Calculated properties

r2SCAN+rVV10 gives Cs2Pr2ThTe6 (C2/m) an a-axis hole mass m_h,a of 0.50 m₀, a b-axis hole effective mass of 0.58 m₀ and an effective hole mass along the ab-plane normal of 14 m₀.
r2SCAN+U gives CsBa2Mn2F11 (I4/mmm) a formation energy of -3.41 eV/atom.
HSE06 hybrid DFT gives Na2In2B2P4O16(OH)2 (P21/c) a computed minimum direct band gap of 6.38 eV and a computed band gap including spin-orbit coupling of 6.38 eV.
r2SCAN meta-GGA predicts that B2 LuZn has an interband imaginary permittivity ε″ at 3 eV of 14 and an interband imaginary permittivity ε″ at 5 eV of 5.1.